First-principles data

A Cl atom (bonded to Sn, and to Hf of the surface) of intact adsorbed SnCl4 on amorphous HfO2 with 6.7 OH per nm² (coverage 0.84 per nm²) was studied in r²SCAN ΔSCF on r²SCAN+rVV10 geometries (remark: not checked against measurements; one small patch, and a learned potential made the glass), where its Cl 2p3/2 binding energy shift relative to Cl bonded to Sn in gas-phase SnCl₄ equals -3.07 eV, its initial-state component of the Cl 2p3/2 binding energy shift with respect to Cl bound to Sn in gaseous SnCl₄ equals -1.87 eV and its final-state contribution to the Cl 2p3/2 core-level shift relative to Cl bonded to Sn in gas-phase SnCl₄ equals -1.20 eV.
A Cl atom (in Cl3Ta; bonded to Ta, and to 3 Ta of the surface; one of 2 alike) of reacted TaCl5 (split into Cl3Ta (on Ta) and 2 × Cl (on Ta)) on pristine Ta(110) (coverage = 0.81/nm2) was studied in r²SCAN ΔSCF on r²SCAN+rVV10 geometries (remark: not checked against measurements; other products may be lower), where its ΔEB(Cl 2p3/2) + Φ(adsorbate-free surface), relative to the average over 5 Cl bonded to Ta in gaseous TaCl₅ equals -0.87 eV, its initial-state part of the Cl 2p3/2 shift (relative to Cl bonded to Ta in gaseous TaCl5, a mean over 5 such atoms, after adding the adsorbate-free surface's work function) equals 1.70 eV and its final-state (screening) part of the Cl 2p3/2 shift (relative to Cl bonded to Ta in gaseous TaCl5, a mean over 5 such atoms, after adding the adsorbate-free surface's work function) equals -2.57 eV.
Within PBEsol ΔSCF on r²SCAN+rVV10 geometries, a Cl atom (bonded to P; one of 3 alike) of intact adsorbed PCl3 on Ru(0001) with one hcp-bound O atom per four top-layer Ru atoms (2×2 periodicity) (coverage = 0.99/nm2) (remark: not checked against measurements; at best metastable, as a reacted form is lower) is found to have a Cl 2p3/2 BE shift (after adding the work function of the surface without adsorbates, reference: Cl attached to P in PCl₃ vapor) of -2.07 eV.
A Cl atom (bonded to Al; accepting an H bond from N; one of 3 alike) of intact adsorbed AlCl3 on (101̄0) surface of β-Si₃N₄ with NH₂ and NH coverages of 4.5 and 4.5 nm⁻² (coverage = 0.76/nm2) was studied in r²SCAN ΔSCF on r²SCAN+rVV10 geometries (remark: not checked against measurements), where its Cl 2p3/2 binding energy shift relative to Cl bonded to Al in gas-phase AlCl₃ equals -3.96 eV, its initial-state component of the Cl 2p3/2 binding energy shift with respect to Cl bound to Al in gaseous AlCl₃ equals -2.61 eV and its final-state contribution to the Cl 2p3/2 core-level shift relative to Cl bonded to Al in gas-phase AlCl₃ equals -1.35 eV.
A Cl atom (in Cl2S, which has no bond to the surface; bonded to S; one of 2 alike) of reacted SOCl2 (split into Cl2S (with no bond to the surface) and O (on Si)) on Si(100)-2×1 surface saturated with H–Si–Si–OH dimers, all oriented the same way within a row (coverage = 0.85/nm2) was studied in HSE06 ΔSCF on r²SCAN+rVV10 geometries (remark: not checked against measurements; the surface is metastable, as it has a lower form; other products may be lower; less sure, as electrons probably drifted into a level that the hole pulls down), where its Cl 2p3/2 binding energy shift relative to Cl bonded to S in gas-phase SOCl₂ equals -1.67 eV.
Within r²SCAN ΔSCF on r²SCAN+rVV10 geometries, a Cl atom (in Cl3W; bonded to W; accepting an H bond from O; one of 3 alike) of the adsorbed product of the step O-H* + O-WCl4* → (O)2WCl3* + HCl (earlier: WCl5 binds at O-H and loses Cl as HCl) on α-Al₂O₃ (0001) (hydroxylated, bridging OH: 15.3 nm⁻²) (coverage = 0.73/nm2) (remark: not checked against measurements; the product may have lower forms; less sure, as electrons probably drifted into a level that the hole pulls down) is found to have a Cl 2p3/2 binding energy shift relative to Cl bonded to H in gas-phase HCl of -5.06 eV and a final-state contribution to the Cl 2p3/2 core-level shift relative to Cl bonded to H in gas-phase HCl of -2.61 eV.
Within PBEsol ΔSCF on r²SCAN+rVV10 geometries, a Cl atom (bonded to 3 Ag of the surface) of the adsorbed product of the step MoCl5 → MoCl4* + Cl* on bare Ag(111) (coverage 0.87 per nm²) (remark: not checked against measurements; may be in another magnetic state; the product may have lower forms) is found to have a Cl 2p3/2 BE shift (after adding the work function of the surface without adsorbates, reference: Cl attached to H in HCl vapor) of -5.87 eV.
A Cl atom (bonded to Zr, and to 2 Co of the surface; one of 2 alike) of intact adsorbed ZrCl4 on pristine Co(0001) (coverage = 1.19/nm2) was studied in PBEsol ΔSCF on r²SCAN+rVV10 geometries (remark: not checked against measurements), where its Cl 2p3/2 BE shift (after adding the work function of the surface without adsorbates, reference: Cl attached to Zr in ZrCl₄ vapor) equals -1.96 eV.
A Cl atom (bonded to Mo) of intact adsorbed MoO2Cl2 on bare Si0.5Ge0.5(100), with buckled dimers (p(2×2)) (coverage 0.82 per nm²) was studied in PBEsol ΔSCF on r²SCAN+rVV10 geometries (remark: not checked against measurements; one random arrangement of the alloy; at best metastable, as a reacted form is lower; less sure, as electrons probably drifted into a level that the hole pulls down), where its Cl 2p3/2 binding energy shift relative to Cl bonded to Mo in gas-phase MoO₂Cl₂ equals -3.20 eV.
Within RPBE ΔSCF on r²SCAN+rVV10 geometries, a Cl atom (in Cl5Si2; bonded to Si; Cl-Si 2.08 Å) of reacted Si2Cl6 (split into Cl5Si2 (on Cu) and Cl (on Cu)) on bare Cu(100) (coverage 0.99 per nm²) (remark: not checked against measurements; other products may be lower) is found to have a Cl 2p3/2 BE shift (after adding the work function of the surface without adsorbates, reference: Cl attached to Si in Si₂Cl₆ vapor) of -2.20 eV.
Within HSE06 ΔSCF on r²SCAN+rVV10 geometries, a Cl atom (in Cl3Si; bonded to Si, and to Zr of the surface; Cl-Si 2.26 Å, Cl-surface Zr 2.66 Å) of the adsorbed product of the step SiCl3* → SiCl2* + Cl* (earlier: Si2Cl6 dissociates at its bond to SiCl3; SiCl3 = trichlorosilyl) on clean (1̄11)-oriented monoclinic ZrO₂ surface (coverage = 0.75/nm2) (remark: not checked against measurements; the product may have lower forms) is found to have a Cl 2p3/2 binding energy shift relative to Cl bonded to Si in gas-phase Si₂Cl₆ of -2.35 eV.
A Cl atom (in ClF, which has no bond to the surface; bonded to F) of reacted ClF3 (split into ClF (with no bond to the surface) and 2 × F (on Si)) on 4H-SiC(0001) slab with one H atom bonded to each top-layer Si atom (coverage = 1.02/nm2) was studied in PBEsol ΔSCF on r²SCAN+rVV10 geometries (remark: not checked against measurements; other products may be lower; less sure, as electrons probably drifted into a level that the hole pulls down; a charge-transfer final state, so the main line may lie higher), where its Cl 2p3/2 binding energy shift relative to Cl bonded to 3 F in gas-phase ClF₃ equals -7.76 eV.
Within PBEsol ΔSCF on r²SCAN+rVV10 geometries, a Cl atom (in Cl4W; bonded to W; one of 3 alike) of the adsorbed product of the step WCl5 → WCl4* + Cl* on pristine Pt(111) (coverage = 0.94/nm2) (remark: not checked against measurements; the program warned about the relaxation's electronic state; the product may have lower forms) is found to have a Cl 2p3/2 BE shift (after adding the work function of the surface without adsorbates, reference: Cl attached to H in HCl vapor) of -3.44 eV.
A Cl atom (bonded to Mg of the surface) of the adsorbed product of the step TiCl4 → TiCl3* + Cl* on pristine MgO(100) (coverage = 0.71/nm2) was studied in HSE06 ΔSCF on r²SCAN+rVV10 geometries (remark: not checked against measurements; the product may have lower forms), where its Cl 2p3/2 binding energy shift relative to Cl bonded to Ti in gas-phase TiCl₄ equals -5.29 eV.
A Cl atom (bonded to P; one of 3 alike) of intact adsorbed PCl3 on Ir(111) slab with a p(2×2) array of O adatoms in threefold fcc positions (¼ monolayer) (coverage = 0.98/nm2) was studied in RPBE ΔSCF on r²SCAN+rVV10 geometries (remark: not checked against measurements; at best metastable, as a reacted form is lower), where its Cl 2p3/2 BE shift (after adding the work function of the surface without adsorbates, reference: Cl attached to P in PCl₃ vapor) equals -1.73 eV.
A Cl atom (in AlCl2; bonded to Al) of reacted AlCl3 (split into AlCl2 (on Ga and N) and Cl (on Ga)) on pristine GaN(101̄0) (coverage = 1.01/nm2) was studied in PBEsol ΔSCF on r²SCAN+rVV10 geometries (remark: not checked against measurements; other products may be lower), where its Cl 2p3/2 binding energy shift relative to Cl bonded to Al in gas-phase AlCl₃ equals -2.04 eV.